DFT results

Within PBEsol, a neutral V_Nb center (14-fold site) in Nb₆CP₂ (space group C2/m) (relative to the pure elements, supercell of 27 atoms) is found to have a defect formation enthalpy ΔHf of 3.6 eV.
Within PET-MAD-S 1.6 (machine-learned potential), a neutral Bi-on-Sc antisite (site 2 of 3) in Sc5BiTe4 (space group Immm) (30-atom cell, from the pure elements) is found to have a defect formation enthalpy ΔHf of 2.7 eV.
Within r2SCAN+D3(BJ)-ATM, a neutral V_K center (site 1 of 2) in BiYK₂S₄ (space group P2/m) (relative to the pure elements, supercell of 32 atoms) is found to have a defect formation enthalpy ΔHf of 3.6 eV.
Within SCAN+rVV10, a neutral Laᵢ center in AlCrLa₃S₇ (space group P6₃) (relative to the pure elements, supercell of 24 atoms) (remark: doubtful: it includes the strain energy of another functional's geometry) is found to have a defect formation enthalpy ΔHf of 1.5 eV.
A neutral Au_Ca center (14-fold site) in InAu₅Ca₄ (space group P4/mmm) (relative to the pure elements, supercell of 40 atoms) was studied in r2SCAN, where its defect formation enthalpy ΔHf equals 1.6 eV.
A neutral Ga_In center (site 1 of 2) in Al₃GaIn₂Sb₆ (space group Pm) (relative to the pure elements, supercell of 24 atoms) was studied in SevenNet-l3i5 (machine-learned potential), where its defect formation enthalpy ΔHf equals 0.0 eV.
Within PET-MAD-S 1.6 (machine-learned potential), a neutral V_Sb center in GaSb (space group R-3m) (Ga-rich limit, 28-atom supercell) is found to have a defect formation enthalpy ΔHf of 2.3 eV.
A neutral P-on-As antisite (site 1 of 4) in In2GaPAs2 (space group Pm) (24-atom cell, from the pure elements) was studied in PET-OMAD-S (machine-learned potential), where its defect formation enthalpy ΔHf equals -0.1 eV.
Within SevenNet-l3i5 (machine-learned potential), a neutral V_Pd center (site 3 of 3) in ZnAg₄Pd₅ (space group P4/mmm) (relative to the pure elements, supercell of 40 atoms) is found to have a defect formation enthalpy ΔHf of 1.2 eV.
Within MACE-MPA-0 (machine-learned potential), a neutral Feᵢ center in FeCl₄ (space group Cmmm) (Cl-rich limit, 30-atom supercell) (remark: doubtful: it includes the strain energy of another functional's geometry) is found to have a defect formation enthalpy ΔHf of 0.0 eV.
Within AM05, a neutral Sn_Ti center (next to 1 Sn and 11 Ti) in SnTi₈ (space group I4/mmm) (Ti-rich limit, 27-atom supercell) (remark: doubtful: it includes the strain energy of another functional's geometry) is found to have a defect formation enthalpy ΔHf of 0.1 eV.
Within optPBE-vdW, a neutral Nᵢ center in WTa₈ (space group I4/mmm) (W-rich limit, 27-atom supercell) (remark: doubtful: it includes the strain energy of another functional's geometry) is found to have a defect formation enthalpy ΔHf of -2.3 eV.